According to r²SCAN, Ag4 S1 Se3 Te4 Y4 [Pm] has a me* of 0.60 mₑ.

According to r2SCAN+D3(BJ), Ba1 Bi2 F12 [P-1] has a me* of 0.95 mₑ.

At the LDA+U level, Ba2 Ca1 O12 Pb1 Ti4 [Fmm2] shows a me* of 0.86 mₑ.

According to HISS+SOC, Cd1 Pb5 S6 [C2/m] (remark: doubtful) has a me* of 0.21 mₑ.

According to GGA-PBEsol, Ba8 O1 S7 [P-3m1] has a me* of 0.49 mₑ.

According to r2SCAN-L, Ge1 Mg4 O8 Si1 [P3m1] has a me* of 0.45 mₑ.

According to GGA-PBEsol, Lu2NbVO8 [C2] has a me* of 2.62 mₑ.

At the HISS level, a sheet of Ga2SnI6 [R3] (4 layers) (remark: doubtful) shows a me* of 0.65 mₑ.

At the r²SCAN level, As2 Se4 Sr1 [P1] shows a me* of 0.34 mₑ.

At the GGA-PBEsol level, S1 Se3 Si1 Sn2 [Cm] (remark: doubtful: the gap is so narrow that the bands may be inverted) shows a me* of 0.43 mₑ.

At the vdW-DF level, Mo3 S5 Te1 [Cm] shows a me* of 0.68 mₑ.

At the rev-vdW-DF2 level, HfW2O8 [C2/m] shows a me* of 0.83 mₑ.

According to WC, C4 K1 O4 Rb3 [Amm2] has a me* of 0.62 mₑ.

According to LDA, Sr2GeS4 [Fddd] has a me* of 0.63 mₑ.

At the r²SCAN level, Ca1 Pb1 Se4 Sr2 [P2/m] (remark: doubtful) shows a me* of 0.32 mₑ.

According to rVV10, a nanosheet of Hf1 Pt3 S8 [C2/m] (2-layer) has a me* of 0.31 mₑ.

According to r2SCAN+rVV10, Pb4SnS5 [I4/m] (remark: doubtful: the gap is so narrow that the bands may be inverted) has a me* of 0.13 mₑ.

At the HSE12s level, HfSn2S4Se2 [C2/m] shows a me* of 0.77 mₑ.

According to HSE, a sheet of Pb2GeBr6 [P-31m] (1 layer) has a me* of 0.32 mₑ.

At the rVV10 level, a sheet of Sb2SSeI2 [Pm] (1 layer) shows a me* of 0.31 mₑ.

At the optB86b-vdW level, Ca2CdI6 [P-31m] (remark: doubtful) shows a me* of 0.44 mₑ.

According to GAM, In1 N6 Sc2 Y3 [Cmmm] has a me* of 0.24 mₑ.

According to r²SCAN, Sr2BaCd3Pb2Te8 [C2/m] has a me* of 0.17 mₑ.

According to GGA-PBEsol, Ba1 Cu1 Sc1 Se3 [Cmcm] has a me* of 0.67 mₑ.

According to HLE16, CsSr2O6I [R3] has a me* of 1.60 mₑ.

According to TASK, lonsdaleite (carbon) has a me* of 0.35 mₑ. As measured, C (diamond, Fd-3m) has an electron mass of 0.386 m_e (single crystal, conductivity, time-resolved cyclotron resonance).

According to TASK, Cl10 Cs3 Rb1 Tl2 [Pmm2] has a me* of 1.08 mₑ.

At the MGGAC level, Al4 As1 B2 N2 P3 [P1] (remark: doubtful) shows a me* of 0.33 mₑ.

According to r2SCAN+D3(BJ), S3 Sb4 Se3 [Pmc2_1] has a me* of 0.35 mₑ.

According to PBEsol+D3(BJ), Cs3 K2 Rb1 S6 [Imm2] has a me* of 0.80 mₑ.

According to GGA-PBEsol, Ba2CdSb2 [Cmc21] has a me* of 0.16 mₑ.

According to r2SCAN+rVV10, a nanosheet of At2 Pb1 [R-3m] (3-layer) has a me* of 0.19 mₑ.